According to HSE, a (11$\bar{2}$0) slab of RhNiSi$_{4}$ (rhodium nickel silicide) (R$\bar{3}$m) (3.9 Å film) (remark: doubtful: it includes the strain energy of another functional's geometry) has a surface energy γ of 1.36 J/m2.

According to r²SCAN+SOC, a (100) slab of ZrTaSi (zirconium tantalum silicide) (P4/nmm) (9.5 Å film) (remark: doubtful: it includes the strain energy of another functional's geometry) has a surface energy γ of 2.57 J/m2.

According to r²SCAN+rVV10+SOC, a (010) slab of MgCdHgS$_{3}$ (magnesium cadmium mercury sulfide) (Imm2) (10.3 Å film) (remark: doubtful: it includes the strain energy of another functional's geometry) has a surface energy γ of 0.57 J/m2.

According to r²SCAN+SOC, a (001) slab of VMoRu intermetallic (P4/nmm) (9.2 Å film) (remark: doubtful: it includes the strain energy of another functional's geometry) has a surface energy γ of 2.12 J/m2.

According to TM, the (110) surface of SnSeTe (C2/m) (11.4 Å film) (remark: doubtful: it includes the strain energy of another functional's geometry) has a surface energy γ of 0.37 J/m2.

At the GGA-PBEsol level, the (11-20) surface of KHS (R3m) (4.9 Å film) shows a surface energy γ of 0.22 J/m2.

At the r²SCAN level, a (100) slab of PdTi$_{2}$Ge$_{2}$ (palladium titanium germanide) (P4/mbm) (6.4 Å film) shows a surface energy γ of 1.78 J/m2.

At the r²SCAN+SOC level, a (111) slab of ScRh$_{3}$ intermetallic (Pm$\bar{3}$m) (9.0 Å film) shows a surface energy γ of 1.98 J/m2.

At the GGA-PBEsol level, a (101) slab of TaNbC$_{2}$ (tantalum niobium carbide) (I4$_{1}$/amd) (8.0 Å film) shows a surface energy γ of 2.64 J/m2.

At the SevenNet-0 (machine-learned potential) level, a (110) slab of Ni$_{5}$Ga$_{4}$Al intermetallic (P4/mmm) (6.1 Å film) shows a surface energy γ of 1.04 J/m2.

According to r²SCAN, a (11$\bar{2}$0) slab of VPdS$_{2}$ (vanadium palladium sulfide) (P$\bar{6}$m2) (7.7 Å film) has a surface energy γ of 1.09 J/m2.

According to vdW-DF-C09, a (110) slab of FeCo$_{5}$ intermetallic (P4/mmm) (6.9 Å film) (remark: doubtful: it includes the strain energy of another functional's geometry) has a surface energy γ of 3.42 J/m2.

According to r²SCAN+SOC, the (001) surface of ScGe3 (Cmcm) (3.8 Å film) (remark: doubtful: it includes the strain energy of another functional's geometry) has a surface energy γ of 0.89 J/m2.

At the optPBE-vdW level, a (001) slab of AuCu$_{3}$In intermetallic (Imma) (12.7 Å film) (remark: doubtful: it includes the strain energy of another functional's geometry) shows a surface energy γ of 1.12 J/m2.

According to HSE, a (010) slab of HfRuSi (hafnium ruthenium silicide) (Pnma) (6.1 Å film) (remark: doubtful: it includes the strain energy of another functional's geometry) has a surface energy γ of 2.78 J/m2.

At the HISS level, a (11$\bar{2}$0) slab of SrVZnF$_{6}$ (strontium vanadium zinc fluoride) (P312) (8.1 Å film) (remark: doubtful: it includes the strain energy of another functional's geometry) shows a surface energy γ of 0.63 J/m2.